alpha-GaN, defect pair of Al incorporated on the Ga sublattice and Ca incorporated on the Ga sublattice, charge 0, spin 1/2, about C1 symmetry, nucleus: Ga with 4 N at 1.92 to 1.98 Å, 1.98 Å from the atom with the most spin
functional: HSE06
quadrupole coupling eQVzz/h of ⁶⁹Ga: 25.6 MHz
field-gradient asymmetry η: 0.27
net spin on the atom (in its Voronoi cell): -0.006 electrons
net s spin on the atom (in its PAW sphere): -0.005 electrons
net p spin on the atom (in its PAW sphere): -0.011 electrons
net d spin on the atom (in its PAW sphere): 0.009 electrons